Computed values

Task: estimate the DFT-HSE06 result for the (10-10) facet of BiInCs2I6 (space group R-3) (5.1 Å thin film).
Answer: electron affinity χ 3.74 eV

Q: What does DFT (LDA) give for the (100) facet of BaCs2I4 (space group C2/m) (13.4 Å thin film)?
A: The electron affinity χ is 2.21 eV.

Task: estimate the DFT-HSE06 result for the (110) facet of V2ZnO6 (space group Amm2) (3.7 Å thin film).
Answer: electron affinity χ 4.50 eV

Q: What does DFT (LDA) give for the (100) surface of PbHg4Se5 (space group Imm2) (8.8 Å film)?
A: The electron affinity χ is 4.08 eV.